Computed values

Q: What does harmonic transition-state theory on r²SCAN+rVV10//rev-vdW-DF2 give for the elementary step IrH(PF<sub>3</sub>)<sub>4</sub>* → Ir(PF<sub>3</sub>)<sub>4</sub>* + H* on O-covered Ir(111) with 5.0 preadsorbed O atoms per nm² (A = 1.61 nm²) (remark: the same calculation in rev-vdW-DF2 missed its lab check on clean surfaces' barriers; a pose with a barely broken bond is lower; an adsorbed state may be short-lived; the saddle is mainly another motion than the bond's breaking)?
A: The log10(k<sub>rev</sub>/s⁻¹) at 300 °C, per site at unit coverages is 7.0.

Task: estimate the r²SCAN+rVV10 result for Ca single atom on defective free-standing 1H-MoSe<sub>2</sub> monolayer with a seven-atom vacancy (1 Mo + its 6 Se neighbours) (at its landing site) (remark: this method missed its lab check).
Answer: d<sub>⊥</sub> from the sheet mid-plane 1.44 Å

Task: estimate the r²SCAN ΔSCF on r²SCAN+rVV10 geometries result for a surface Ga atom (bonded to 3 As, and to C of the adsorbate; 0.2 Å below the adsorbate-free surface's top heavy atom) beside intact adsorbed AlEt3 on bare GaAs(110) (coverage 0.74 per nm²) (remark: its lab check passed, but had no case like this; partly dissociated, with a bond stretched by over 18%; its calibration, in a metal, may not carry over).
Answer: Ga 2p3/2 BE (vs. E<sub>vac</sub> of the adsorbate-free surface, one-point calibration to experiment) 1121.40 eV

Task: estimate the harmonic transition-state theory on r²SCAN+rVV10//rev-vdW-DF2 result for Si<sub>3</sub>H<sub>8</sub>* dissociation to SiH<sub>3</sub>SiH<sub>2</sub>SiH<sub>2</sub>* + H* over Br-precovered (8.8 nm⁻²), Si-terminated C54-TiSi<sub>2</sub>(111) (A = 1.36 nm²) (remark: the same calculation in rev-vdW-DF2 missed its lab check on clean surfaces' barriers; the layer has a lower arrangement that the search missed; the surface itself rearranges; counts from the reactant's rearranged layer; the top may be too high, as its layer is in a higher form than the reactant's; the search may have missed a lower arrangement of the layer; may include a further rebuilding of the surface; the layer is metastable).
Answer: log10 of the probability of reaction per impinging gas molecule at 300 °C, provided the layer does not block it -22.3